Q: What does DFT-r2SCAN give for NiCd2 (space group Cmcm)?
A: The formation energy is 0.05 eV per atom.

Q: What does DFT-r2SCAN give for Sc3Hf6Ir6PdPt2Bi3Sb6 (space group P3m1, trigonal)?
A: The formation energy is -1.02 eV per atom.

Task: estimate the DFT-r2SCAN result for Pd2TiO6 (space group P21/m).
Answer: formation energy -1.37 eV per atom

Q: What does r2SCAN+rVV10 give for titanium(III) oxyfluoride (TiOF) (space group P21/c, monoclinic)?
A: The formation energy is -3.41 eV per atom.

Q: What does HSE06+D3 give for wurtzite boron arsenide?
A: The formation energy is -0.13 eV per atom.

Task: estimate the DFT-HSE06 result for CaTa3ON5 (space group P1, triclinic).
Answer: formation energy -1.45 eV per atom

Task: estimate the DFT-r2SCAN result for MgInAlS4 (space group I-4, tetragonal).
Answer: formation energy -1.20 eV per atom

Task: estimate the r2SCAN+rVV10 result for ZnAlPSe (space group R3m, rhombohedral).
Answer: formation energy -0.76 eV per atom

Q: What does DFT-HSE06 give for Zn2BeSe2Br2 (space group P-4m2, tetragonal)?
A: The formation energy is -0.95 eV per atom.

Task: estimate the r2SCAN+rVV10 result for cadmium telluride (CdTe) (space group Pm-3n, cubic).
Answer: formation energy -0.36 eV per atom
Experiment gives CdTe (F-43m) a formation enthalpy of -103 kJ/mol, or -0.533 eV/atom (298 K).

Task: estimate the r2SCAN+rVV10 result for AsTe2 (space group P21/c, monoclinic).
Answer: formation energy 0.04 eV per atom

Q: What does rev-vdW-DF2 give for Sc2TiS5 (space group C2/m, monoclinic)?
A: The formation energy is -1.75 eV per atom.

Task: estimate the r2SCAN+rVV10 result for thallium bismuth selenide (TlBiSe2) (space group Fd-3m, cubic).
Answer: formation energy -0.49 eV per atom

Task: estimate the DFT-r2SCAN result for lanthanum dysprosium oxide (LaDyO3) (space group P3m1, trigonal).
Answer: formation energy -3.75 eV per atom

Q: What does r2SCAN+rVV10 give for Y4CoAl3W4O24 (space group P1, triclinic)?
A: The formation energy is -3.02 eV per atom.

Q: What does DFT-HSE06 give for Ba6N2Se3 (space group R-3c, rhombohedral)?
A: The formation energy is -1.45 eV per atom.